Computed values

Compound	Symmetry	System	Functional	Remark	Result
pyridine adsorbed on Ge(111), with one H on each top Ge atom	-	molecular adsorption, coverage 0.80 nm⁻²	RPBE-D3//r2SCAN+rVV10	not checked against measurements	energy of adsorption, negative when adsorption is favorable -0.31 eV
Co(CO)3(NO)* on Al/Co-terminated CoAl(110) precovered with 14.3 Al*/nm²	-	slab area 0.91 × 10⁻¹⁴ cm² per cell	RPBE//rev-vdW-DF2	the same calculation in rev-vdW-DF2 missed its lab check on clean surfaces; the surface itself rearranges; the layer rearranges into a lower form than its reference; an adsorbed state may be short-lived	E_ad (negative = bound) -1.43 eV; E_ads − E_ads(clean surface), positive if weaker -0.33 eV
amorphous In-Ga-Zn oxide (In:Ga:Zn = 3:1:1)	-	In atom (bonded to 5 O; 2.62 Å from the defect) at interstitial H (charge +1; as a hydroxyl; nearest metals In at 2.4 Å, Zn at 2.5 Å, Zn at 2.6 Å, In at 2.6 Å and In at 2.6 Å)	r2SCAN	not checked against measurements; a learned potential made the glass; without the cell's charged background, about 0.2 eV higher per unit of positive charge; with the core hole its sign may differ	initial-state ΔBE(In 1s) vs. the In mean in the defect-free film 0.15 eV; initial-state contribution to the In 1s binding energy shift, referenced to the same atom with no defect present 0.14 eV
diffusion of the W vacancy along the (112)[1-10] symmetric tilt grain boundary in C11b WSi2	-	-	PBEsol	not checked against measurements; may depend on the cell's width	E_m along [11-1] 3.65 eV; lowest-direction migration energy relative to bulk -2.38 eV; migration barrier in the easiest direction minus the bulk's, plus the segregation energy -3.26 eV
bare cubic TaN(100), distorted	-	surface N atom (bonded to 4 Ta, and to Hf of the adsorbate; 0.2 Å above the adsorbate-free surface's top heavy atom) beside intact adsorbed Hf(NEtMe)4, coverage 0.65 per nm²	r2SCAN on r2SCAN+rVV10 geometries	the thin slab distorts; the surface is metastable, as it has a lower form	ground-state QTAIM charge of N -1.67 e; final-state Bader charge of N, including the core-hole charge -1.41 e
V_O+NH near the interface of amorphous HfO2 on amorphous SiO2	-	0.3 Å deep in a-HfO2, measured from interface 1	TASK	one site in one model; the glass itself may hold the carrier; the same calculation in HSE06 missed its lab check	thermodynamic charge-state transition energy (+2/0) measured from the valence band top of amorphous HfO2 0.30 eV
the reaction SiCl2F2* → SiCl2F* + F* on Ru/Si-terminated CsCl-type RuSi(110) precovered with 12.3 F per nm²	-	0.97 nm² cell	harmonic transition-state theory on r2SCAN+rVV10//rev-vdW-DF2	the same calculation in rev-vdW-DF2 missed its lab check on clean surfaces' barriers; the surface itself rearranges; the layer rearranges into a lower form than its reference; the layer has a lower arrangement that the search missed; counts from the reactant's rearranged layer; may include a further rebuilding of the surface; only an estimate, as no saddle converged	decadic logarithm of the forward rate coefficient in s⁻¹ at 200 °C -12.3; decadic logarithm of the forward rate coefficient in s⁻¹ at 300 °C -8.3; decadic logarithm of the forward rate coefficient in s⁻¹ at 400 °C -5.4
amorphous Ga-Zn oxide (Ga:Zn = 1:2)	-	O atom (bonded to 1 Ga and 3 Zn at 1.85 to 2.15 Å), defect-free, quenched sample 3	LAK on r2SCAN geometries	such values missed their lab check; a learned potential made the glass	¹⁷O NMR quadrupolar coupling parameter C_Q -2.34 MHz
H interstitial in an amorphous In-W mixed oxide (In:W = 14:1 by moles of metal)	-	sample #4, 156 atoms	HSE06 + transition-state theory with r2SCAN prefactors	a learned potential made the glass; the activation energy is too high, to judge by measurements on In-Ga-Zn oxides	lg(D / cm² s⁻¹) at 100 °C for q = +1 -16.0; lg(D / cm² s⁻¹) at 200 °C for q = +1 -13.1; lg(D / cm² s⁻¹) at 300 °C for q = +1 -11.3; lg(D / cm² s⁻¹) at 400 °C for q = +1 -10.0
hexagonal GaN	-	In–F defect pair (In_Ga–F_i), charge 0, spin 1/2, about C1 symmetry, nucleus: In with 4 N at 2.12 to 2.14 Å, part of the defect, 3.44 Å from the atom with the most spin	HSE06	this charge is never the stable one; the sign means little, as η is near 1	e²Qq/h of ¹¹⁵In 85.7 MHz; asymmetry parameter η 0.97
fluorinated wurtzite ZnO(10-10) slab, 11.9 F per nm²	-	C atom (in C2H6Al; bonded to 3 H and Al) of reacted AlMe2Cl (split into C2H6Al (on F, O and Zn) and Cl (on Zn)), coverage = 0.75/nm2	PBEsol ΔSCF on r2SCAN+rVV10 geometries	its lab check passed, but had no case like this; the surface is metastable, as it has a lower form; other products may be lower	C 1s core ionization energy (relative to the vacuum level of the surface with no adsorbate, calibrated using one experimental peak) 289.01 eV
W	Im-3m, No. 229	Zr randomly substituted for W, 12.0 defects per 100 lattice sites	PBEsol	-	atomic RMSD from ideal lattice sites 0.05 Å; maximum principal strain of any cell against the equal-volume ideal crystal, uncertainty up to 2 percentage points 0.2 %
(101) surface of α-cristobalite SiO2 with 4.9 Q³ silanols/nm²	-	band of the antisymmetric Hf-Cl stretch of Cl bonded to Hf (mixed with the skeletal bend at Si bonded to four O; 2 modes per cell) at the reacting site after the step Si-O-H* + HfCl4 → Si-O-HfCl3* + HCl (earlier: SiCl4 binds at O-H and loses Cl as HCl, then H2O replaces the grafted group's Cl with OH, releasing HCl (three times)), computational cell 1.6 nm² in area	r2SCAN+rVV10	the product may have lower forms	avg. bond length (stretching bonds) 2.382 Å; Cartesian force constant of the bonded pair projected onto the bond axis 11.0 eV/Å²
Si–N bond scission in aqueous Si(OH)3-NHSi(CH3)3, a molecular model of SiCN, by H2O with the aid of H3PO4	-	explicit solvation by 3 further H2O, 1 mol dm⁻³ etchant, by an associative mechanism	PBE0-D3(BJ)/SMD//B3LYP-D4	this method missed its lab check	ΔG(separated reactants → reactant complex) at 25 °C -14.3 kJ/mol; Gibbs free energy change at 25 °C from the separated reactants to transition state 1 (Si-O bond-forming step) 27.8 kJ/mol; ΔG of the first intermediate (adduct) vs. separated reactants at 25 °C 21.2 kJ/mol; ΔG of the second intermediate vs. separated reactants (adduct, 25 °C) 14.8 kJ/mol; free energy of the third transition state (Si-N bond breaking) with respect to the isolated reactants at 25 °C 29.5 kJ/mol; G(product complex) − G(separated reactants) at 25 °C -67.3 kJ/mol
MoCl5(ads) → MoCl4(ads) + Cl(ads) on Mo(321) at a B precoverage of 16.2 nm⁻²	-	slab area 1.11 × 10⁻¹⁴ cm² per cell	rev-vdW-DF2	this method missed its lab check on clean surfaces' barriers; the search may have missed a lower arrangement of the layer; the clean surface was searched harder than the layer; the clean surface's value is doubtful	ΔΔE_TS (covered − clean, each vs. gas phase) 2.99 eV
initially adsorbate-free β-Si3N4(0001) surface in a rearranged configuration, carrying adsorbed H at 18.7/nm²	-	periodic surface cell, 1.50 nm² in area	HSE06//r2SCAN+rVV10	a rebuilt layer, which a real surface needn't reach	vacuum-referenced VBM of the slab's upper half -5.93 eV; local LUMO energy in the slab's upper half (vacuum level as zero) -0.70 eV